| Compound | Symmetry | Case | Theory | Remark | Result |
|---|---|---|---|---|---|
| gas-phase ion-pair formation e⁻ + Se(OH)(OtBu) → Se(OtBu)⁺ + OH⁻ + e⁻ | - | - | CCSD(T)//ωB97X-D3(BJ) | not checked against measurements | thermochemical threshold energy at 0 K 9.36 eV |
| shorted parallel-plate capacitor made of (0001)-oriented WZ Ga0.67Sc0.33N and (001)-oriented, aluminum-terminated IrAl electrodes | - | 8 cation planes thick, ordered alloy with zigzag chains of the rarer cation, CsCl-type IrAl strained to fit the film, abrupt single-domain model, planes numbered from the interface P points away from | r2SCAN+rVV10 | not checked against measurements | out-of-plane polar cation-anion offset in cation plane 1 0.65 Å; out-of-plane polar cation-anion offset in cation plane 2 0.62 Å; out-of-plane polar cation-anion offset in cation plane 3 0.61 Å; out-of-plane polar cation-anion offset in cation plane 4 0.61 Å; out-of-plane polar cation-anion offset in cation plane 5 0.61 Å; out-of-plane polar cation-anion offset in cation plane 6 0.62 Å |
| amorphous Ga-Zn-O with Ga:Zn = 5:1 | - | Ga atom (bonded to 5 O; 3.60 Å from the defect) at an O vacancy holding one H (charge +1; as H on metal; the missing O was bonded to 3 Ga; nearest metals Ga at 1.9 Å, Ga at 2.0 Å, Ga at 2.1 Å, Ga at 3.0 Å and Ga at 3.5 Å) | r2SCAN | such values missed their lab check; a learned potential made the glass | quadrupole coupling C_Q of ⁷¹Ga 10.6 MHz; field-gradient asymmetry η 0.61 |
| Zn(C2H5)2(a) → Zn(C2H5)(a) + C2H5(a) on the platinum (111) surface | - | - | rev-vdW-DF2 | this method missed its lab check; it probably has a faster way to split; the saddle is mainly another motion than the bond's breaking | activation barrier from the adsorbed reactant 0.02 eV; energy of the transition state relative to the gas-phase reactant -1.55 eV |
| NH adsorbed on Al/Co-terminated CoAl(110) precovered with 14.3 O per nm² | - | 0.91 nm² cell | rev-vdW-DF2 | the surface itself rearranges; the layer rearranges into a lower form than its reference; an adsorbed state may be short-lived; the layer has a lower arrangement that the search missed; may include a further rebuilding of the surface; the layer is metastable | shortest bond from adsorbate N to surface Al 1.82 Å; shortest bond from adsorbate N to surface Co 1.94 Å; N-H bond length within the adsorbate 1.02 Å |
| ferroelectric orthorhombic hafnium dioxide | - | Zr dopant on a Hf site paired with an O interstitial (Zr_{Hf}–O_{i}), defect charge +1, electron spin 1/2, point symmetry ~C1 | DD-PBE0 on HSE06 geometries | this charge is never the stable one; the electron may be partly the host's own | net spin on all the Hf atoms 0.00 electrons; net spin on all the O atoms 1.01 electrons; net spin on all the Zr atoms -0.01 electrons |
| gas-phase protolysis MoHCp2I + HI → MoCp2I2 + H2 | - | - | ωB97X-D3(BJ) | - | Mo-H distance (reacting bond in the first reactant) 1.65 Å; Mo-H Mayer bond order (reacting bond in the first reactant) 0.83; Hirshfeld charge on the Mo in the first reactant 0.39 e; H-I distance (reacting bond in the second reactant) 1.61 Å; H-I Mayer bond order (reacting bond in the second reactant) 0.99 |
| tungsten monocarbide (WC) | P-6m2 | structure type WC, uniaxial strain ⊥ (0001), laterally clamped | RPBE | past the first instability in r2SCAN | true tensile stress (at 15% tensile strain) 85.1 GPa; true tensile stress (at 18% tensile strain) 92.7 GPa; true tensile stress (at 21% tensile strain) 97.7 GPa; true tensile stress (at 24% tensile strain) 100.2 GPa; true tensile stress (at 27% tensile strain) 100.7 GPa; true tensile stress (at 30% tensile strain) 100.0 GPa |
| amorphous In-Ga-Zn oxide (In:Ga:Zn = 2:1:2) | - | Zn atom (bonded to 4 O; 3.48 Å from the defect) at an O vacancy (charge +2; the missing O was bonded to 2 In and 1 Zn; nearest metals In at 1.7 Å, In at 2.4 Å, Zn at 2.8 Å, Ga at 3.1 Å and Zn at 3.5 Å) | HSE06 on r2SCAN geometries | such values missed their lab check; a learned potential made the glass | quadrupole coupling C_Q of ⁶⁷Zn -14.4 MHz |
| amorphous SiO2 bearing 2.1 trimethylsiloxy groups and 2.1 OH groups per nm² | - | etch step (*O)3Si(OH) + HF(g) + HF(g) → (*O)3SiF + HF(g) + H2O(g) (HF replacing OH, with a second HF as the proton's relay), four-coordinate Si site, Si-O = 1.60/1.61/1.62/1.65 Å in the initial state, 1.62 Å bond dissociates, 1.45 nm² periodic cell | transition-state theory on HSE06-D3(BJ)//r2SCAN+rVV10 with a CCSD(T) cluster correction | r2SCAN+rVV10 missed its lab check on barriers; one patch of a glass that a learned potential made; one site of one small amorphous model | log10 of the rate constant of crossing the barrier in s⁻¹ (from the adsorbed state, 25 °C) -5.0; log10 of the rate constant of crossing the barrier in s⁻¹ (from the adsorbed state, 250 °C) 2.5; log10 of the rate constant of crossing the barrier in s⁻¹ (from the adsorbed state, 600 °C) 6.5 |
| hafnium mononitride (HfN) | Fm-3m | C bound to the N vacancy, C neighboring 6 Hf, incl. N vacancy formation, μ_C from CH4 with H2 as product, μ_N from pure N | RPBE on rescaled r2SCAN geometries | not checked against measurements | solution energy (without zero-point energy) 2.00 eV; solution energy (with zero-point energy from r2SCAN) 1.47 eV |
| vacancy-compensated La-doped Pca2₁ ZrO2, La on 6.25% of cation sites and vacancies on 1.56% of O sites | - | ε = +2% (biaxial), (001) film, Zr30La2O63 SQS supercell, uniform P reversal, oxygen moving across the cation planes via a Pbcm structure | PBEsol | not checked against measurements | switching barrier 135.9 meV per formula unit; energy of the reversed state relative to the start, with the dopants left in place 5.6 meV per formula unit; spontaneous polarization (half the charge switched along c) 68.9 μC/cm² |
| dimerized Si(100)-(2×1) with one terminal Si-I bond per dimer atom | - | etch step (*Si)2(*SiI)SiI + H2O(g) → (*Si)2SiI(OH) + *SiHI (H2O breaking the Si-Si dimer bond), A_cell = 1.18 nm² | r2SCAN+rVV10 | not checked against measurements; includes the strain of a crowded layer | adsorption energy before reaction (negative if bound) -0.20 eV; reaction energy (from the separated reactants to the product) 0.66 eV |
| amorphous In-Zn-O with In:Zn = 5:1 | - | O atom (bonded to 3 In; 2.69 Å from the defect) at an O vacancy holding two H (charge 0; as two H on metals; the missing O was bonded to 3 In; nearest metals In at 1.8 Å, In at 2.3 Å, In at 2.4 Å, In at 3.1 Å and In at 3.3 Å) | HSE06 on r2SCAN geometries | such values missed their lab check; a learned potential made the glass | quadrupole coupling C_Q of ¹⁷O 5.00 MHz |
| bare W(110) | - | band of the skeletal bend at C bonded to O and three W (mixed with the W-C stretch of C bonded to O and three W; skeletal bend at W bonded to C, O and 10 W; one mode per cell) at the reacting site after the step Ru(dmbd)(CO)3 → Ru(dmbd)(CO)2* + CO* (dmbd = 2,3-dimethylbutadiene), 1.1 nm² cell | PBEsol | such values missed their lab check in r2SCAN+rVV10; the product may have lower forms | harmonic wavenumber 322 cm-1 |
| interstitial O near the Ge(001)/Al2O3 interface | - | 1.5 Å into the Ge from interface 2, the lower (001) face of Ge against Al2O3, bonded to 2 Ge at charge 0, bonded to 1 Al + 2 Ge at charge -2 | TASK | one site in one model; shallow levels aren't counted | stable charge across the gap of Ge 0.00 e |
| amorphous In2O3 | - | In atom (bonded to 6 O; 3.49 Å from the defect) at an O vacancy holding two H (charge 0; as two H on metals; the missing O was bonded to 3 In; nearest metals In at 2.2 Å, In at 2.3 Å, In at 2.4 Å, In at 3.2 Å and In at 3.2 Å) | r2SCAN | such values missed their lab check, which had only other elements; a learned potential made the glass | quadrupole coupling C_Q of ¹¹⁵In 91 MHz; field-gradient asymmetry η 0.74 |
| Co(CH3NC(CH3)NCH2)(Me-amd) adsorbed on Co/Si-terminated CoSi2(110) | - | Me-amd: N,N'-dimethylacetamidinate | rev-vdW-DF2 | - | longest C-N bond length within the adsorbate 1.48 Å; Co-C bond length within the adsorbate 2.01 Å; C-C bond length within the adsorbate 1.49 Å |
| Be_i in amorphous W2C | - | atom relaxed after insertion at the largest voids, unweighted mean over sites | PBEsol on r2SCAN geometries | the same calculation in r2SCAN missed its lab check; a learned potential made the glass; the glass settled further at some sites; single hops understate the barrier to diffusion | barrier of the easiest single hop 1.54 eV; solution energy at the easiest hop's saddle (against bulk Be) 1.09 eV |
| HfO2/SiO2 on Si(110) | - | O atom (bonded to 3 Hf at 1.99 to 2.05 Å; 2.8 Å from the defect's centre; 1.5 Å into the amorphous HfO2 from the SiO2/HfO2 interface nearest the channel's upper face) at an O vacancy (charge 0; 0.9 Å into the amorphous HfO2 from the SiO2/HfO2 interface nearest the channel's upper face) in a stack | PBEsol ΔSCF on HSE06 geometries | atoms' shifts narrowly missed their lab check; one small model of the interface; includes this model's interface dipole | core-level O 1s binding-energy shift (relative to the mean line inside the amorphous SiO2 on the channel's upper face without the defect) -1.60 eV; initial-state part of the O 1s shift (relative to the mean line inside the amorphous SiO2 on the channel's upper face without the defect) -0.47 eV; final-state (screening) part of the O 1s shift (relative to the mean line inside the amorphous SiO2 on the channel's upper face without the defect) -1.13 eV |
| decomposition of surface-bound Al(CH2CHCH2)I to surface-bound AlI and CH2CHCH2 on aluminum-terminated Ni2Al3(10-11) | - | - | RPBE//rev-vdW-DF2 | - | activation barrier from the adsorbed reactant 0.68 eV |
| divanadium nitride (V2N) | P-31m | interstitial Sb (Sb_{i}) diffusion | r2SCAN | - | Bader charge of Sb (at the transition state) -0.40 e; magnetic moment of Sb (at the transition state) 0 μB; relaxation volume (at the transition state) 21.7 Å³; shortest Sb-V distance (at the transition state) 2.30 Å; shortest Sb-N distance (at the transition state) 2.63 Å |
| hafnium zirconate (HfZrO4) | Pc | La dopant on a Hf site paired with the H interstitial (La_{Hf}–H_{i}), polar orthorhombic phase, Hf and Zr in alternate (001) planes, charge +1, spin 1/2, about C1 symmetry, nucleus: Zr with 7 O at 2.02 to 2.30 Å, 4.01 Å from the atom with the most spin | HSE06 | a lower, rearranged state exists | net f spin on the atom (in its PAW sphere) 0.001 electrons |
| Al2SbAs | P-4m2 | Se dopant on an As site (Se_{As}), ordered structure, atoms exchanged with the bulk elements | r2SCAN+rVV10 with HSE06 band edges | not checked against measurements | formation energy with Fermi level in mid gap -0.28 eV; most stable charge with Fermi level in mid gap 1 e |
| amorphous In-Zn-O with In:Zn = 1:3 | - | O atom (bonded to 1 In and 3 Zn; 3.63 Å from the defect) at interstitial H (charge +1; as a hydroxyl; nearest metals Zn at 2.3 Å, Zn at 2.4 Å, Zn at 2.5 Å, Zn at 2.8 Å and In at 3.3 Å) | r2SCAN | such values missed their lab check; a learned potential made the glass; includes a lasting rearrangement of the glass | quadrupole coupling C_Q of ¹⁷O -1.07 MHz; field-gradient asymmetry η 0.56 |
| bare Rh(111) | - | band of the Rh-O stretch of O bonded to C and Rh (one mode per cell) at the reacting site after the step CoCp(CO)2 → Co(C5H5)(CO)* + CO*, 1.0 nm² cell | rev-vdW-DF2 | such values missed their lab check in r2SCAN+rVV10; the product may have lower forms | harmonic wavenumber 288 cm-1 |
| gas-phase protolysis Cu(dmap)2 + HCOOH → Cu(HCOO)(dmap) + Hdmap | - | Hdmap: 1-dimethylamino-2-propanol, dmap: 1-dimethylamino-2-propoxide | collision-limit rate theory on ωB97M-V//ωB97X-D3(BJ) | this method missed its lab check on rates; no saddle was found, and the real rate may be far lower | log10 of an upper bound on the reaction probability per collision (100 °C, high-pressure limit) -0.1; log10 of an upper bound on the reaction probability per collision (200 °C, high-pressure limit) -0.1 |
| reaction Si2H6* → 2 SiH3* on Ru/Si-terminated CsCl-type RuSi(110) precovered with 3.1 PF3 per nm² | - | slab cell with a surface area of 0.97 nm² | optB88-vdW//rev-vdW-DF2 | not checked against measurements; an adsorbate has partly split; it may split as it lands | reaction energy (each species adsorbed separately) -0.33 eV |
| protonolysis reaction TiBr2I2(g) + HI(g) → TiBrI3(g) + HBr(g) | - | - | PBE0-D3(BJ)//ωB97X-D3(BJ) | the same calculation in ωB97M-V missed its lab check on transition metals' reaction enthalpies | reaction enthalpy at 298 K 8.5 kJ/mol |
| hydroxylated α-Al2O3(0001) (15.3 bridging OH/nm²) | - | C atom (in a molecule with no bond to the surface; bonded to 2 C and Si) of intact adsorbed SiPh(OMe)3, 0.73 nm⁻² coverage | HSE06 ΔSCF on r2SCAN+rVV10 geometries | its lab check passed, but had no case like this | core-level C 1s binding energy (from the vacuum level of the adsorbate-free surface, calibrated to one measured line) 289.39 eV |
| NH2/NH-terminated β-Si3N4(0001) (6.0 NH2 nm⁻², 6.0 NH nm⁻²) | - | band of the scissor of CH2 bonded to C and Si (one mode per cell) at the reacting site after the step N-H* + Si(nPr)(OMe)3 → N-Si(nPr)(OMe)2* + MeOH, 1.5 nm² per periodic cell | rev-vdW-DF2 | not checked against measurements; the product may have lower forms | infrared intensity (per cell, field normal to the surface) 1.0 km/mol |
| amorphous In-Zn-O with In:Zn = 2:1 | - | Zn atom (with a share of the trapped electrons; neighbours O at 1.96, 1.98 and 2.07 Å; nearest metal In at 2.62 Å; 3.88 Å from the defect) at interstitial H (charge -1; as a hydroxyl; nearest metals Zn at 2.5 Å, In at 2.6 Å, In at 2.6 Å, Zn at 2.7 Å and In at 2.9 Å) | LAK on r2SCAN geometries | such values missed their lab check; a learned potential made the glass; it may ionize in a larger cell; metals trap two of the electrons, and in HSE06 such forms are almost never as stable as charge +1; includes a lasting rearrangement of the glass; the sign means little, as η is near 1 | quadrupole coupling C_Q of ⁶⁷Zn -15.3 MHz; field-gradient asymmetry η 0.98 |